Sc4In2GaAlN8 (Cm), +4.5% uniaxial strain along [010] by GGA-PBEsol → mean electron effective mass 0.44 m_e
monoclinic tungsten molybdenum oxide (WMo$_3$O$_{12}$) (#6), ε$_{biax}$ = +1% in the (001) plane by DFT-LDA → mean electron effective mass 1.05 m_e